DFT results

1. V<sub>16</sub>PbAg<sub>8</sub>Ca<sub>3</sub>O<sub>48</sub> (100) (space group P422, tetragonal): r2SCAN γ<sub>surf</sub> 0.62 J/m2
2. Au<sub>3</sub>Y (001) (space group Pmmn, orthorhombic): r2SCAN work function φ 4.26 eV